Formula; Space group; System; Functional; Remark; Result
B2 RuAl; Pm-3m; Li substituting for Al, 1 in 16; LDA; -; electronic density of states near the Fermi level (within about 0.4 eV) 0.829 states/eV per atom
monoclinic Al2GaIn3As6; Cm, No. 8; Ge_In defect (site 2 of 3), 1 in 9; r2SCAN+SOC; doubtful: it includes the strain energy of another functional's geometry; energy of substitution 1.54 eV
hexagonal VW3Se8; P-6m2, No. 187; Sb_Se defect (site 3 of 4), 1 in 24; PET-OMat-S (machine-learned potential); doubtful: it includes the strain energy of another functional's geometry; energy of substitution 1.74 eV
triclinic Li2Si3GeAs6; P1, No. 1; -; PET-MAD-S 1.6 (machine-learned potential); -; "modulus of rigidity (Hill average) 28.15 GPa; aggregate Young's modulus Y (VRH) 71.22 GPa; maximum phonon frequency at Γ (simulation cell) 427.2 cm^-1; ΔH_mix relative to LiGe2As3 (Imm2) and LiSi2As3 (Imm2) -1.383 meV per atom; Poisson's ratio νH in the Hill approximation 0.265; polycrystalline longitudinal elastic wave velocity vl 4.743 km/s"
orthorhombic RuB(010) slab; Immm, No. 71; 12.3 Å film; PBEsol; -; electronic density of states near the Fermi level (within about 0.2 eV) 0.483 states/eV per atom
cubic CsBH4(001) slab; F-43m, No. 216; 14.4 Å film; rev-vdW-DF2; -; conduction band minimum below the vacuum level 1.26 eV
9R-RuBaO3; -; Zn_Ru defect (site 2 of 2), 1 in 6; r2SCAN+SOC; -; electronic density of states near the Fermi level (within about 0.4 eV) 0.585 states/eV per atom
Ba2Ag6In; P-3m1; -; r2SCAN-L; -; volume per atom 25.4 Å3/atom